Crystal & Symmetry & Theory & Result \\
\hline
CaTi2O5 & Pmmn & the study of doping limits (r2SCAN, against HSE06's band edges) & n-type doping limit below the conduction-band bottom -0.41 eV; p-type doping limit above the valence-band top 1.67 eV \\
YAlSe3 & P2_1/c & the study of doping limits (r2SCAN, against HSE06's band edges) & n-type doping limit below the conduction-band bottom 0.19 eV \\
PbBi2Te4 & R-3m & the study of doping limits (r2SCAN+rVV10, against HSE06's band edges) & n-type doping limit below the conduction-band bottom 0.24 eV; p-type doping limit above the valence-band top 0.15 eV; higher doping limit 0.24 eV \\
Mg2SiSe4 & Pnma & the study of doping limits (r2SCAN+rVV10, against HSE06's band edges) & n-type doping limit below the conduction-band bottom 0.82 eV; p-type doping limit above the valence-band top -0.05 eV \\
chalcopyrite BeGeAs2 & - & the study of doping limits (r2SCAN, against HSE06's band edges) & n-type doping limit below the conduction-band bottom 0.12 eV; p-type doping limit above the valence-band top -0.46 eV \\
calcium scandium oxide & Pnma & the study of doping limits (r2SCAN, against HSE06's band edges) & n-type doping limit below the conduction-band bottom -0.02 eV; p-type doping limit above the valence-band top 0.65 eV \\
In4Sb3P & Pmm2 & the study of doping limits (r2SCAN+rVV10, against HSE06's band edges) & n-type doping limit below the conduction-band bottom -0.82 eV; p-type doping limit above the valence-band top -0.60 eV \\
Sm2SnI2 & R-3m & the study of doping limits (r2SCAN+rVV10, against HSE06's band edges) & n-type doping limit below the conduction-band bottom -3.23 eV \\
Rb3BiBr6 & Pnma & the study of doping limits (r2SCAN+rVV10, against HSE06's band edges) & n-type doping limit below the conduction-band bottom 1.54 eV; p-type doping limit above the valence-band top 0.09 eV \\
stannite Ag2CdGeSe4 & I-42m & the study of doping limits (r2SCAN, against HSE06's band edges) & n-type doping limit below the conduction-band bottom -0.04 eV; p-type doping limit above the valence-band top 0.19 eV; higher doping limit 0.19 eV \\
SrCu2GeS4 & I-42m & the study of doping limits (r2SCAN+rVV10, against HSE06's band edges) & n-type doping limit below the conduction-band bottom 1.32 eV \\
CaTi2SnO6 & Pmn2_1 & the study of doping limits (r2SCAN, against HSE06's band edges) & n-type doping limit below the conduction-band bottom 1.03 eV \\
spinel ZnGa2O4 & Fd-3m & the study of doping limits (r2SCAN, against HSE06's band edges) & n-type doping limit below the conduction-band bottom -0.41 eV; p-type doping limit above the valence-band top 2.05 eV \\
AgAlTe2 & I-42d & the study of doping limits (r2SCAN, against HSE06's band edges) & n-type doping limit below the conduction-band bottom 0.916 eV; p-type doping limit above the valence-band top -0.21 eV \\
Ba4OF6 & P42/nmc & the study of doping limits (r2SCAN, against HSE06's band edges) & n-type doping limit below the conduction-band bottom 0.56 eV \\
layered perovskite Li2SrTa2O7 & Cmcm & the study of doping limits (r2SCAN, against HSE06's band edges) & n-type doping limit below the conduction-band bottom -0.80 eV; p-type doping limit above the valence-band top 1.80 eV \\